{"formula": "defect chalcopyrite Ga2ZnS4", "xc": "PBE+D3", "calculated widest gap near the Fermi level [eV]": 2.429, "calculated gap between filled and empty levels [eV]": 2.429}
{"formula": "LiC6", "sg": "P6/mmm", "case": "(10-10) surface, 11.2 Å film", "xc": "r2SCAN meta-GGA", "work function [eV]": 5.70}
{"formula": "SnGeSe2", "sg": "P4/mmm", "xc": "rev-vdW-DF2", "density [g/cm³]": 5.826, "mean distance to the nearest neighbour [Å]": 2.917, "mean distance from Sn to its 6 nearest neighbours [Å]": 2.920, "mean distance from Ge to its 6 nearest neighbours [Å]": 2.920}
{"formula": "ZnHgTe2", "sg": "P-4m2", "xc": "Stillinger-Weber (force field)", "volume [Å³ per atom]": 30.9}
{"formula": "Ga6Te3Se2S", "case": "isolated sheet", "xc": "DFT-LDA", "remark": "doubtful", "electron affinity [eV]": 3.91}
{"formula": "TaMoS2Se2", "sg": "P-6m2", "case": "neutral Se vacancy, 24-atom cell", "xc": "PBE+D3(BJ)", "mean outward shift of the defect site's first shell of neighbours [Å]": -0.046, "largest shift of a host atom [Å]": 0.049}
{"formula": "SrH2", "sg": "Fm-3m", "case": "(111) surface, 16.9 Å film", "xc": "HSE06@PBE", "calculated smallest direct gap [eV]": 3.786}
{"formula": "B1 ZrC", "case": "Ta dopant on a Zr site (Ta_Zr), with 12.5% tantalum", "xc": "DFT (PBEsol)", "lattice constant a [Å]": 4.639, "mean distance from the doped site to its 6 nearest neighbours [Å]": 2.271, "change in volume per atom [%]": -2.097}
{"formula": "hcp Ru", "sg": "P63/mmc", "case": "(11-20) face, d_slab = 6.8 Å", "xc": "DFT (PBE)", "density of states within about 0.2 eV of the Fermi level [states/eV per atom]": 1.478}
{"formula": "Sn2GeSe6", "sg": "C2/m", "case": "isolated sheet, 2 layers thick", "xc": "DFT-LDA", "ionization energy [eV]": 5.77}
{"formula": "phenacite-type Ge3N4", "case": "neutral missing N atom (v_N) (site 1 of 2), 28-atom supercell", "xc": "PBEsol+D3(BJ)", "remark": "doubtful", "net spin moment of the cell [μB]": 0.454, "largest spin moment on one atom [μB]": 0.029}
{"formula": "MoNbS2Se2", "sg": "P-6m2", "case": "neutral Nb-on-Mo antisite defect (Nb_Mo), 24-atom supercell", "xc": "DFT-LDA", "remark": "doubtful", "density of states within about 0.4 eV of the Fermi level [states/eV per atom]": 0.523}